Computed values

When the hexagonal GaRhZn2(11-20) surface (No. 194) (10.4 Å thick layer) is calculated with r²SCAN, the work function is 4.59 eV.
We ran rev-vdW-DF2 on the tetragonal CuRh5(1 0 1) surface (No. 123) (10.4 Å thick layer) and found that its work function is 5.00 eV.
When a (001) slab of CoPt (approximately 7 Å thick, with Ni on the outermost Pt sites) is calculated with DFT-LDA, the work function is 5.13 eV.
We ran GGA-PBEsol on the tetragonal CuNb2Ti(1 1 0) surface (No. 99) (4.6 Å thick layer) and found that its work function is 4.37 eV.
When the (110) surface of MoAs2 (C2/m) (9.1 Å film) is calculated with WC, the work function is 4.79 eV.
We ran HSE on the (101) surface of In2AlTe4 (I-42m) (17.0 Å film) and found that its work function is 4.88 eV.
We ran GGA-PBEsol on the tetragonal BIr(1 0 0) surface (No. 129) (12.8 Å thick layer) and found that its work function is 5.15 eV.
When the (10-10) surface of Mg3PtGa3Ge2 (P-62m) (5.8 Å film) is calculated with GGA-PBEsol (remark: doubtful), the work function is 4.20 eV.
When the tetragonal MgNiSi(1 0 0) surface (No. 129) (3.8 Å thick layer) is calculated with r²SCAN (remark: doubtful), the work function is 4.27 eV.
We ran GGA-PBEsol on the trigonal MnNi9Pt2(0001) surface (No. 164) (12.4 Å thick layer) and found that its work function is 5.25 eV.
When the orthorhombic Al6Ni5Pt(0 1 0) surface (No. 65) (6.2 Å thick layer) is calculated with HISS, the work function is 4.90 eV.
When the monoclinic Ca4InPd(1 1 0) surface (No. 15) (14.5 Å thick layer) is calculated with r²SCAN, the work function is 3.27 eV.
When the (11-20) surface of SrSn2Ge2 (P-3m1) (9.6 Å film) is calculated with DFT-LDA, the work function is 3.80 eV.
When the monoclinic Ba3Ge2Zn4(1 1 0) surface (No. 12) (4.1 Å thick layer) is calculated with r2SCAN+SOC, the work function is 1.64 eV.
We ran r2SCAN+rVV10 on the tetragonal Al4NiRh2Ru(1 1 0) surface (No. 99) (10.5 Å thick layer) and found that its work function is 4.91 eV.
We ran r2SCAN+rVV10 on the (100) surface of Ta2RuSi2 (C2/m) (8.6 Å film) and found that its work function is 4.30 eV.